r2SCAN+rVV10 gives the reaction [C2H5O]* + Hf(OtBu)4 → OtBu* + [C2H5O]Hf(OtBu)3 (Hf(OtBu)4 = tetrakis(tert-butoxo)hafnium) at a full inhibitor layer of ethanol (bound by EtOH → C2H5O* + ½ H2; 5.7 per nm²), less one molecule per cell, on bare Ru(0001) (1.57 nm² cell) (remark: an unconfirmed saddle) a TS Hf···O distance, shorter reacting contact of 1.98 Å, a TS Hf···O distance, longer reacting contact of 2.95 Å and a dTS(O–Ru), reacting atoms of 2.50 Å.